Computed values

1. gaseous SeMe2, name: dimethylselenium: binary-encounter-Bethe (BEB) theory on Hartree-Fock orbitals with an ωB97M-V threshold (remark: this method missed its lab check) peak total electron-impact ionisation cross-section 10.4 Å²
2. gaseous InH3(OH2), name: aquatrihydridoindium: binary-encounter-Bethe (BEB) theory on Hartree-Fock orbitals with an ωB97M-V threshold (remark: this method missed its lab check) peak total electron-impact ionisation cross-section 7.82 Å²
3. gaseous GeH2Me, name: dihydrido(methyl)germanium: binary-encounter-Bethe (BEB) theory on G0W0 levels//ωB97X-D3(BJ) (remark: this method missed its lab check) peak total electron-impact ionisation cross-section 8.02 Å²
4. gaseous Si(NH2)(OMe)3, name: aminotrimethoxysilane: binary-encounter-Bethe (BEB) theory on Hartree-Fock orbitals with an ωB97M-V threshold (remark: this method missed its lab check) peak total electron-impact ionisation cross-section 17.4 Å²
5. gaseous Si(SH)2, name: bis(sulfanyl)silicon: binary-encounter-Bethe (BEB) theory on G0W0 levels//ωB97X-D3(BJ) (remark: this method missed its lab check) peak total electron-impact ionisation cross-section 12.4 Å²
6. gaseous ZrClBr, name: bromochlorozirconium: binary-encounter-Bethe (BEB) theory on G0W0 levels//ωB97X-D3(BJ) (remark: not checked against measurements) peak total electron-impact ionisation cross-section 13.4 Å², E(σ_max) for electron-impact ionization 60 eV
7. gaseous AlMe3(NCMe), name: (acetonitrile)trimethylaluminium: binary-encounter-Bethe (BEB) theory on G0W0 levels//ωB97X-D3(BJ) (remark: this method missed its lab check) peak total electron-impact ionisation cross-section 20.5 Å²
8. gaseous SiH2FBr, name: bromofluorosilane: binary-encounter-Bethe (BEB) theory on Hartree-Fock orbitals with an ωB97M-V threshold (remark: this method missed its lab check) peak total electron-impact ionisation cross-section 7.93 Å²
9. gaseous RhH(CO), name: carbonylhydridorhodium: binary-encounter-Bethe (BEB) theory on G0W0 levels//ωB97X-D3(BJ) (remark: not checked against measurements) peak total electron-impact ionisation cross-section 10.8 Å², E(σ_max) for electron-impact ionization 78 eV
10. gaseous SiCl(OH)2, name: chlorodihydroxosilicon: binary-encounter-Bethe (BEB) theory on Hartree-Fock orbitals with an ωB97M-V threshold (remark: this method missed its lab check) peak total electron-impact ionisation cross-section 9.03 Å²
11. gaseous LaF3, name: lanthanum trifluoride: binary-encounter-Bethe (BEB) theory on G0W0 levels//ωB97X-D3(BJ) (remark: not checked against measurements) peak total electron-impact ionisation cross-section 8.71 Å², E(σ_max) for electron-impact ionization 102 eV
12. gaseous HCN, name: hydrogen cyanide: binary-encounter-Bethe (BEB) theory on G0W0 levels//ωB97X-D3(BJ) (remark: this method missed its lab check) peak total electron-impact ionisation cross-section 3.63 Å²
13. gaseous Zn(SH), name: (sulfanyl)zinc: binary-encounter-Bethe (BEB) theory on G0W0 levels//ωB97X-D3(BJ) (remark: this method missed its lab check) peak total electron-impact ionisation cross-section 7.95 Å²
14. gaseous TeOBr, name: bromooxotellurium: binary-encounter-Bethe (BEB) theory on G0W0 levels//ωB97X-D3(BJ) (remark: this method missed its lab check) peak total electron-impact ionisation cross-section 10.5 Å²
15. gaseous B(OEt), name: ethoxoboron: binary-encounter-Bethe (BEB) theory on Hartree-Fock orbitals with an ωB97M-V threshold (remark: this method missed its lab check) peak total electron-impact ionisation cross-section 8.27 Å²
16. gaseous SiF2(NMe2), name: (dimethylamido)difluorosilicon: binary-encounter-Bethe (BEB) theory on Hartree-Fock orbitals with an ωB97M-V threshold (remark: this method missed its lab check) peak total electron-impact ionisation cross-section 11.4 Å²
17. gaseous MoCl4(thf)2, name: tetrachlorobis(tetrahydrofuran)molybdenum: binary-encounter-Bethe (BEB) theory on Hartree-Fock orbitals with an ωB97M-V threshold (remark: not checked against measurements; its ionization threshold is unsure) peak total electron-impact ionisation cross-section 38.9 Å², E(σ_max) for electron-impact ionization 76 eV
18. gaseous SiH2(OEt)2, name: diethoxysilane: binary-encounter-Bethe (BEB) theory on G0W0 levels//ωB97X-D3(BJ) (remark: this method missed its lab check) peak total electron-impact ionisation cross-section 18.6 Å²
19. gaseous SnCl3(StBu), name: (tert-butanethiolato)trichlorotin: binary-encounter-Bethe (BEB) theory on G0W0 levels//ωB97X-D3(BJ) (remark: this method missed its lab check) peak total electron-impact ionisation cross-section 28.7 Å²
20. gaseous Si(NSi2H6), name: (disilylamido)silicon: binary-encounter-Bethe (BEB) theory on Hartree-Fock orbitals with an ωB97M-V threshold (remark: this method missed its lab check) peak total electron-impact ionisation cross-section 13.7 Å²
21. gaseous TiH3Cl, name: chlorotrihydridotitanium: binary-encounter-Bethe (BEB) theory on G0W0 levels//ωB97X-D3(BJ) (remark: not checked against measurements) peak total electron-impact ionisation cross-section 8.48 Å², E(σ_max) for electron-impact ionization 70 eV
22. gaseous SiH(NMe2)3, name: tris(dimethylamino)silane (3DMAS): binary-encounter-Bethe (BEB) theory on G0W0 levels//ωB97X-D3(BJ) (remark: this method missed its lab check) peak total electron-impact ionisation cross-section 29.7 Å²
23. gaseous MoHCl2, name: dichlorohydridomolybdenum: binary-encounter-Bethe (BEB) theory on G0W0 levels//ωB97X-D3(BJ) (remark: not checked against measurements) peak total electron-impact ionisation cross-section 12.7 Å², E(σ_max) for electron-impact ionization 68 eV
24. gaseous Si(OH)(OMe)2, name: hydroxodimethoxosilicon: binary-encounter-Bethe (BEB) theory on G0W0 levels//ωB97X-D3(BJ) (remark: this method missed its lab check) peak total electron-impact ionisation cross-section 14.4 Å²